First-principles data

| Formula | System | Method | Remark | C_Q (e²qQ/h) of ¹⁷O [MHz] |
|---|---|---|---|---|
| InGaZnO4 quenched into the amorphous state at 270 K ps⁻¹ | O atom (bonded to 1 In and 2 Ga; 3.98 Å from the defect) at an O vacancy holding two H (charge +2; as one H on metal and a hydroxyl; the missing O was bonded to 2 In and 2 Ga; nearest metals Ga at 1.8 Å, In at 2.0 Å, Ga at 2.4 Å, In at 2.6 Å and In at 3.7 Å) | HSE06 on r²SCAN geometries | such values missed their lab check; a learned potential made the glass | 5.83 |